formula & symmetry & system & method & remark & result \\
\hline
single Ag atom on unsupported pristine trigonal-prismatic (1H) monolayer WSe$_{2}$ at 4% equibiaxial tensile strain & - & as adsorbed & r2SCAN+rVV10 & this method missed its lab check & distance from the sheet's mid-plane 3.69 Å \\
corundum (aluminum(III) oxide) & - & nearest-neighbor C$_\text{O}$–C$_\text{Al}$ pair, charge 0, spin 1/2, about C1 symmetry, nucleus: C with 1 C at 1.34 Å and 3 Al at 2.06 to 2.23 Å, part of the defect and with the most spin & PBEsol on HSE06 geometries & - & isotropic ¹³C hyperfine coupling a 40.0 MHz; axial ¹³C hyperfine coupling b (A∥ = a + 2b) 61.8 MHz; net spin on the atom (in its Voronoi cell) 0.639 electrons \\
single Mn adatom on uncoated RuO$_{2}$(110) & - & no chemical reaction with the support & r2SCAN+rVV10 & this method missed its lab check; the slab's magnetism may be an artefact & binding energy against the free atom (positive if bound) 3.91 eV \\
α-cristobalite SiO2(101) with 4.9 single silanols per nm² & - & reaction O-Ge(OEt)3* + Te(SiMe3)2 → O-Ge(OEt)2(Te(SiMe3))* + SiMe3(OEt) (ligand swap with a co-reactant; following O-H* + Ge(OEt)4 → O-Ge(OEt)3* + EtOH; the grafted Ge is bonded to one O of the surface), 1.63 nm² cell & HSE06-D3(BJ)//r2SCAN+rVV10 & - & theoretical gap of the thin slab with its surface states (before the step) 7.05 eV; highest occupied level of the slab (before the step, relative to vacuum) -8.11 eV; lowest unoccupied level of the slab (before the step, relative to vacuum) -1.06 eV; theoretical gap of the thin slab with its surface states (at the transition state) 4.52 eV; theoretical gap of the thin slab with its surface states (after the step, with any gaseous product gone) 4.72 eV; highest occupied level of the slab (after the step, with any gaseous product gone, relative to vacuum) -6.03 eV \\
In-Ga-Zn oxide (amorphous, 4:2:3 metal atomic ratio) & - & O atom (bonded to 2 In and 1 Zn; 2.65 Å from the defect) at an O vacancy with one H 2.2 Å away (charge -1; as H on metal; the missing O was bonded to 1 In, 1 Ga and 2 Zn; the metals nearest to the vacant site are Zn at 1.4 Å, Ga at 1.5 Å, Zn at 2.0 Å, In at 2.4 Å and Zn at 3.4 Å) & HSE06 on r2SCAN geometries & such values missed their lab check; a learned potential made the glass; it may ionize in a larger cell; metals trap two of the electrons, and in HSE06 such forms are almost never as stable as charge +1 & quadrupole coupling C_Q of ¹⁷O 6.23 MHz \\
monoclinic gallium sesquioxide & - & nearest-neighbor V$_\text{O}$–Li$_\text{Ga}$ pair, charge +1, spin 1/2, on the Ga site with 4 O at a mean 1.84 Å and the O site with 3 Ga at a mean 1.91 Å, about C1 symmetry, nucleus: Li with 3 O at 1.76 to 1.87 Å, part of the defect, 1.87 Å from the atom with the most spin & PBEsol on HSE06 geometries & - & isotropic ⁷Li hyperfine coupling a -2.95 MHz; axial ⁷Li hyperfine coupling b (A∥ = a + 2b) 2.34 MHz; quadrupole coupling eQVzz/h of ⁷Li -0.42 MHz; net spin on the atom (in its Voronoi cell) -0.003 electrons \\
hafnium zirconate & Pc & nearest-neighbor H$_\text{i}$–Al$_\text{Zr}$ pair, polar orthorhombic phase, Hf and Zr in alternate (001) planes, charge -1, spin 1/2, about C1 symmetry, nucleus: O with 1 H at 0.98 Å, 1 Al at 1.94 Å, 1 Zr at 2.39 Å and 1 Hf at 2.40 Å, 2.39 Å from the atom with the most spin & DD-PBE0 on HSE06 geometries & this charge is never the stable one & isotropic ¹⁷O hyperfine coupling a -23.3 MHz; axial ¹⁷O hyperfine coupling b (A∥ = a + 2b) -0.71 MHz; quadrupole coupling eQVzz/h of ¹⁷O -4.98 MHz; net spin on the atom (in its Voronoi cell) 0.043 electrons \\
homogeneous gas reaction in which ReF$_{6}$ and AlH$_{3}$ swap ligands to yield ReHF$_{5}$ and AlH$_{2}$F & - & - & ωB97X-D3(BJ) & - & transition-state entropy at 298 K and 1 bar (relative to the separated reactants, doublet path, step 2 of 2) -143.0 J/(mol K); zero-point contribution to the transition-state enthalpy (relative to the separated reactants, doublet path, step 2 of 2) 17.1 kJ/mol \\
aqueous [Pb(H3SiO4)(OH)(H2O)2] & - & seesaw, singlet, ligand bound by 1 O, protonated at O ×3; ligand, in any protonation state: silicate & B3LYP-D4/C-PCM with 12 explicit outer waters & - & mean bond length from Pb to the ligand's O 2.313 Å; mean bond length from Pb to hydroxide 2.299 Å; mean bond length from Pb to water 2.654 Å; number of hydrogen bonds donated to the outer waters 6; number of hydrogen bonds accepted from the outer waters 6 \\
aqueous cleavage of the Sn-O bond of Sn(OH)3-OZn(OH)(H2O)2 (a cluster model of an oxide of In, Ga, Zn or Sn, such as IGZO or ITO) by oxalic acid & - & with 3 extra explicit water molecules and 1 M etchant, route where the new group first attaches to the metal & ωB97M-V/SMD//B3LYP-D4 & this method missed its lab check; the change with temperature is unreliable; the metal has fewer neighbors than in many solids, so may react far more easily than its film; the metal may hold too few waters; ωB97M-V's barriers on metals are below measured ones; forms with a further bridge, which can be much lower, were left out & Gibbs energy barrier at 80 °C (largest rise from the reactants or any minimum reached first) 82.4 kJ/mol; log10 of the Eyring rate per bond in s⁻¹ (80 °C, 1 mol/L of etchant) 0.7 \\
reaction AlCl3* → AlCl2* + Cl* on Al-terminated γ-TiAl(110) precovered with 17.5 Al per nm² & - & periodic surface cell of 1.37 square nanometres & harmonic transition-state theory on rev-vdW-DF2 & this method missed its lab check on clean surfaces' barriers; may be too fast, as any rise to the separated fragments isn't counted & log10 of the forward rate constant in s⁻¹ (200 °C) 10.4; log10 of the forward rate constant in s⁻¹ (300 °C) 10.8; log10 of the forward rate constant in s⁻¹ (400 °C) 11.1; log10 of the reaction probability per collision from the gas (300 °C) 0.0 \\
(110)-oriented rock-salt MgO/ZnO superlattice & - & 2 and 2 cation planes in turn, stress-free, space group Pmmn, pseudocubic axes a ≤ b, single domain at 0 K and fixed strain & LDA & not checked against measurements; r2SCAN+rVV10 misses the rise in permittivity seen in real (Be,Mg)O films & permittivity between fields of ±1 MV/cm (normal to the layers) 13.9; polarization induced by 1 MV/cm (normal to the layers) 1.14 μC/cm²; energy density stored at 1 MV/cm (normal to the layers) 0.57 J/cm³ \\
Ta & Im-3m & free-standing 1.54 nm diameter [110] nanowire, 48 atoms per repeat & RPBE on rescaled r2SCAN geometries & functionals differ widely on its moments & largest atomic magnetic moment 0.00 μB \\
Br-terminated Ge(111) (one Br per surface Ge atom) & - & etch step Br2(g) → Br (on a further Br) + Br (on the site's neighbour Br and a further Br), with none of the surface's bonds parted (the first reaction of Br2 near the Ge-Ge back bond of (*Ge)3GeBr), lateral cell size: 1.25 nm² & rev-vdW-DF2//r2SCAN+rVV10 & r2SCAN+rVV10 missed its lab check on barriers; a lower path may exist; another bond may react more easily & activation barrier (from the adsorbed state) 1.74 eV; transition-state energy (relative to the separated reactants) 1.49 eV; reverse barrier 0.36 eV; overall barrier (largest rise from any state to a later one) 1.74 eV \\
bare Mo(110) & - & surface Mo atom (bonded to H and 10 Mo, and to Al of the adsorbate; level with the adsorbate-free surface's top heavy atom) beside the adsorbed product of the step AlHMe2 → AlMe2* + H*, coverage 0.89 per nm² & r2SCAN on r2SCAN+rVV10 geometries & the product may have lower forms & Bader charge of Mo (ground state) -0.06 e; Bader charge of Mo (with the core hole, counting its charge) -0.52 e \\
initially bare Cu(111), then modified (added F: 4.6 per nm²) & - & recoil ejection of Cu from the surface, kick along the outward normal to the Cu atom, which has 9 Cu-Cu and 1 Cu-F bonds to the surface and lies 1.45 Å below the highest atom, 0.66 nm² cell at 0 K, one trajectory after a recoil of 5.57 eV & r2SCAN molecular dynamics & may be off, as the trajectory didn't conserve energy well & force pulling the Cu back (at 14.14 fs) 1.61 eV/Å; force pulling the Cu back (at 26.02 fs) 1.55 eV/Å; force pulling the Cu back (at 41.41 fs) 1.38 eV/Å; force pulling the Cu back (at 58.52 fs) 1.64 eV/Å; force pulling the Cu back (at 77.91 fs) 1.51 eV/Å; force pulling the Cu back (at 100.79 fs) 1.14 eV/Å \\